Formula & Symmetry & Case & Method & Remark & Result \\
\hline
HfSnSSe3 & - & sheet & HSE & - & calculated widest gap near the Fermi level 1.380 eV; calculated gap between filled and empty levels 1.380 eV \\
Zr$_2$Sn & I4/mmm & - & r²SCAN & doubtful: the average over energy may be far from the value at the Fermi level itself, and can even change the other way & density of states within about 0.4 eV of the Fermi level 0.697 states/eV per atom \\
PtRh$_3$Al$_4$ & Im-3m & - & r²SCAN & doubtful: the cell and its end members may not have kept one structure & energy of mixing from RhAl and PtAl in the Pm-3m structure 18.77 meV/atom \\
C54-TiSi$_2$ & - & $\mathrm{Ca_{Ti}}$ center, 1/12 substitution & HSE & - & substitution energy 4.06 eV \\
Ti$_2$Pd$_3$Ag & P4/mmm & - & MACE-MPA-0 (machine-learned potential) & - & bulk modulus 123 GPa \\
LaNiGe$_3$ & I4mm & - & GGA-PBEsol & - & density of states within about 0.2 eV of the Fermi level 0.245 states/eV per atom \\
BaMgAsH & P4/nmm & - & r²SCAN & - & hole mass (harmonic mean over directions) 0.630 m_e \\
Cd$_2$HgS$_2$Se & I-4m2 & $\mathrm{Se_{S}}$ (q = 0) center, 30-atom simulation cell, with respect to the elemental phases & SCAN+rVV10 & doubtful: it includes the strain energy of another functional's geometry & formation energy 0.11 eV \\
InAlPSb & P3m1 & (11-20) slab, 8.5 Å thick & mBEEF & doubtful: it includes the strain energy of another functional's geometry & surface energy 0.41 J/m2 \\
SrPdIn & P31m & $\mathrm{V_{Sr}}$ (q = 0) center, 27-atom simulation cell, with respect to the elemental phases & r²SCAN & - & formation energy 2.59 eV \\
Ac$_2$O$_3$ & P-3m1 & $\mathrm{V_{O}}$ (q = 0) center (4-fold site), Ac-rich environment, 30 atoms per supercell & GGA-PBEsol & - & formation energy 0.89 eV \\
SrMg$_6$In$_6$ & C2/m & $\mathrm{V_{Mg}}$ (q = 0) center (site 2 of 3), 26-atom simulation cell, with respect to the elemental phases & LDA & doubtful: it includes the strain energy of another functional's geometry & formation energy 0.90 eV \\